formula & case & method & remark & energy of the transition state less that on the clean surface, both relative to the gas [eV] \\
\hline
elementary step MoBr₄* → MoBr₃* + Br* on CH₃-covered Mo(110) with 7.1 preadsorbed CH₃ per nm² & cell cross-section 1.12 nm^2 & optB88-vdW//rev-vdW-DF2 & the same calculation in rev-vdW-DF2 missed its lab check on clean surfaces' barriers; the clean surface's value is doubtful & 5.22 \\
step N₂O* → N₂* + O* on hfac-precovered Ir(111) (1.9 hfac/nm²) & 1.61 nm² cell, hfac: hexafluoroacetylacetonate & optB88-vdW//rev-vdW-DF2 & the same calculation in rev-vdW-DF2 missed its lab check on clean surfaces' barriers; the clean surface's cell may differ in width; the top lies below the separated reactants or products & 0.09 \\